With DFT-r2SCAN, we obtain for a P-for-N substitution (next to 2 Ga and 2 In) in monoclinic In3Ga2AlN6 (P2) (substitution level 1/12) a calculated widest gap near the Fermi level of 0.650 eV and a calculated gap between filled and empty levels of 0.650 eV.